Calculated properties

| Crystal | Space group | Theory | Result | measured |
|---|---|---|---|---|
| Sc2Ru12Si7 | P-6 | DFT (r2SCAN) | color coordinate L* 80; a* value -1; b* (CIELAB color) 0.00; chroma (C*_ab) 1 | - |
| CsReO4 | Pnma | DFT (r2SCAN) | formation energy per atom -2.1 eV per atom | formation enthalpy -1076 kJ/mol, or -1.859 eV/atom (298 K) |
| rhombohedral Ni2LiAtO6 | R3 | r²SCAN+U | energy above the convex hull 83 meV per atom; crystallographic density D_x 6.49 g cm⁻³; ΔE_f with SOC -0.898 eV per atom | - |
| C23H14Br2O | P-1 | r²SCAN+rVV10 | effective mass of holes at an angle of 10° to [011] 8.4 m_0; effective mass of holes at 21° to the bc-plane normal 10 m_0; effective mass of holes at an angle of 20° to [01−1] 48 m_0 | - |